First-principles data

## trigonal Mg₃Cu₂Hg₂P₄ (P-3m1, no. 164)
PET-OMat-S (machine-learned potential) results
heat of formation: -0.17 eV per atom

## calcio-olivine (Ca₂SiO₄)
DFT-LDA results
remark: doubtful: it includes the strain energy of another functional's geometry
heat of formation: -3.56 eV per atom
measured: formation enthalpy -2318 kJ/mol (γ (calcium olivine), 298 K)

## monoclinic Ag₂MnSiSSe₃ (Cm, no. 8)
HSE06 hybrid DFT results
remark: doubtful: it includes the strain energy of another functional's geometry
heat of formation: -0.55 eV per atom

## orthorhombic MgGe₆ (Cmcm, no. 63)
PET-OMat-S (machine-learned potential) results
heat of formation: 0.13 eV per atom

## AgLi8 (I4/mmm)
r2SCAN meta-GGA results
heat of formation: -0.05 eV per atom

## trigonal Mg₂Hg₄SSe₅ (P3m1, no. 156)
DFT (PBEsol) results
heat of formation: -0.53 eV per atom

## Gd2Sn2O7 (C2/m)
r2SCAN meta-GGA results
remark: doubtful: it includes the strain energy of another functional's geometry
heat of formation: -2.64 eV per atom

## tetragonal Ni₃Cu₅ (P4mm, no. 99)
DFT (PBEsol) results
heat of formation: 0.02 eV per atom

## rhombohedral KInBr₃ (R3, no. 146)
HSE06 hybrid DFT results
heat of formation: -1.34 eV per atom

## tetragonal Pt₂P (P4/mmm, no. 123)
SCAN results
remark: doubtful: it includes the strain energy of another functional's geometry
heat of formation: -0.30 eV per atom

## trigonal Zr₃NbAl₂C₂ (P3m1, no. 156)
HSE06 hybrid DFT results
remark: doubtful: it includes the strain energy of another functional's geometry
heat of formation: -0.77 eV per atom

## orthorhombic CuTa₂O₆ (Cmmm, no. 65)
r2SCAN meta-GGA results
heat of formation: -2.53 eV per atom